crystal  symmetry  case  theory  result
wurtzite InAs  P63mc  +3% uniaxial strain along [0001]  r²SCAN+D4  elastic strain energy 7.927 meV per atom; uniaxial stress (+ tensile, − compressive) 2.991 GPa
Al2STe2  Imm2  -  TPSS  electron effective mass 0.36 m_0
BaSbAs  P2$_{1}$/m  uniaxial strain ε = -0.5% along [001]  r2SCAN meta-GGA  elastic strain energy 0.139 meV per atom; uniaxial stress (+ tensile, − compressive) -0.242 GPa
CrSeS  P3m1  at the lattice parameters of VSeS  HSE06 hybrid DFT  net spin moment 0.84 μB per atom
MnHg$_{3}$Se$_{4}$  P-43m  (111) biaxial strain, ε = +1%  DFT (PBEsol)  calculated electronic band gap 0.00 eV
Sc$_{3}$Rh$_{2}$Pt  P4/mmm  (001) biaxial strain, ε = -3%  HSE06 hybrid DFT  average volume per atom 16.9 Å³ per atom
AlB$_{2}$N$_{3}$  Cm  P = 1.5 GPa  DFT-LDA  electron effective mass 0.91 m_0
Pd$_{5}$CuAg$_{4}$  P4/mmm  -  PET-OMat-S (machine-learned potential)  compression modulus 126 GPa